Computed values

* gaseous Mo(N(CH3)2)3(NH2NH): PW6B95-D3(BJ)//ωB97X-D3(BJ) S–T gap (E_triplet − E_singlet) 29.8 kJ/mol
* gaseous Mo(NH2NH)Cp2Cl: r2SCAN-D4//ωB97X-D3(BJ) S–T gap (E_triplet − E_singlet) 26.5 kJ/mol
* gaseous NiHBrCl2: PBE0-D3(BJ)//ωB97X-D3(BJ) (remark: spin-contaminated; a species has a lower, rearranged form) S–T gap (E_triplet − E_singlet) 1.1 kJ/mol
* gaseous RuBrCl3: r2SCAN-D4//ωB97X-D3(BJ) (remark: a ground state's spin is unsure) S–T gap (E_triplet − E_singlet) 16.3 kJ/mol, energy of the quintet relative to the singlet -9.8 kJ/mol
* gaseous Ir(CH3CH(CH3)O)Cl2: r2SCAN-D4//ωB97X-D3(BJ) (remark: strong spin-orbit coupling is left out) S–T gap (E_triplet − E_singlet) 7.8 kJ/mol
* gaseous Mo(cyclo[NSiH2NHSiH2])(N(CH3)2)3: ωB97M-V//ωB97X-D3(BJ) S–T gap (E_triplet − E_singlet) 33.6 kJ/mol
* gaseous Pt(NH2)2F4: r2SCAN-D4//ωB97X-D3(BJ) (remark: spin-contaminated; a species has a lower, rearranged form) S–T gap (E_triplet − E_singlet) 12.9 kJ/mol
* gaseous RhO(CH2CHCH2)(CO)2: PW6B95-D3(BJ)//ωB97X-D3(BJ) (remark: a species has a lower, rearranged form) S–T gap (E_triplet − E_singlet) 32.6 kJ/mol